DFT-r2SCAN gives an O atom (neighbours Ga at 1.86 Å (which has 3 O), Zn at 1.89 Å (4 O), In at 2.11 Å (5 O); 2.93 Å from the defect) at an O vacancy (charge +1; the missing O was bonded to 1 Ga and 3 Zn; nearest metals Ga at 1.7 Å, Zn at 2.1 Å, Zn at 2.4 Å, Zn at 2.7 Å and Zn at 3.3 Å) in a-In–Ga–Zn–O with cation ratio In:Ga:Zn = 1:3:6 (remark: a learned potential made the glass; this form is never the stable one in HSE06) a net s spin on the atom (in its PAW sphere) of 0.007 electrons and a net p spin on the atom (in its PAW sphere) of 0.035 electrons.
LAK on r²SCAN geometries predicts that a Zn atom (neighbours O at 1.89, 1.90 and 1.97 Å; nearest metal Ga at 2.89 Å; 2.1 Å from the defect) at an O vacancy (charge +1; the missing O was bonded to 1 In, 1 Ga and 1 Zn; nearest metals Ga at 1.9 Å, Zn at 2.1 Å, Zn at 2.6 Å, In at 3.0 Å and Ga at 3.7 Å) in a-In–Ga–Zn–O with cation ratio In:Ga:Zn = 2:1:2 (remark: a learned potential made the glass; this form is never the stable one in HSE06) has a net s spin on the atom (in its PAW sphere) of 0.023 electrons, a net p spin on the atom (in its PAW sphere) of 0.041 electrons and a net d spin on the atom (in its PAW sphere) of 0.016 electrons.
LAK on r²SCAN geometries predicts that an In atom (neighbours O at 2.13, 2.16, 2.18, 2.18 and 2.22 Å; nearest metal Ga at 3.10 Å; 2.36 Å from the defect) at an O vacancy (charge +1; the missing O was bonded to 3 In; nearest metals In at 1.8 Å, In at 2.3 Å, In at 2.4 Å, Ga at 2.9 Å and Ga at 3.5 Å) in a-InGaZnO4 (cooling rate 3 K/ps) (remark: a learned potential made the glass; it may ionize in a larger cell; this form is never the stable one in HSE06) has a net s spin on the atom (in its PAW sphere) of 0.006 electrons, a net p spin on the atom (in its PAW sphere) of 0.003 electrons and a net d spin on the atom (in its PAW sphere) of 0.002 electrons.
HSE06 on r²SCAN geometries predicts that an O atom (neighbours Ga at 1.81 Å (which has 3 O), Ga at 1.86 Å (4 O), Zn at 2.03 Å (3 O); 2.88 Å from the defect) at an O vacancy (charge +1; the missing O was bonded to 3 Ga; nearest metals Ga at 1.6 Å, Ga at 1.7 Å, Ga at 2.6 Å, Ga at 3.3 Å and Ga at 3.4 Å) in amorphous Ga-Zn-O with Ga:Zn = 5:1 (remark: a learned potential made the glass; the structure isn't a minimum in HSE06; this form is never the stable one in HSE06) has a net s spin on the atom (in its PAW sphere) of 0.005 electrons and a net p spin on the atom (in its PAW sphere) of 0.103 electrons.